DFT results

## polar orthorhombic hafnium oxide (Pca2₁), substitutional Ti impurity at the Hf site complexed with a substitutional Zr impurity at the Hf site, charge -1, spin 1/2, about C1 symmetry, nucleus: Hf with 7 O at 2.05 to 2.29 Å, 3.37 Å from the atom with the most spin
DD-PBE0 on HSE06 geometries results
remark: hardly checked against measurements for such a metal; the electron may be partly the host's own; the isotropic part lacks core polarization
Hf-177 isotropic HFCC: 7.38 MHz
¹⁷⁷Hf anisotropic hyperfine parameter b (A∥ = a + 2b): -0.21 MHz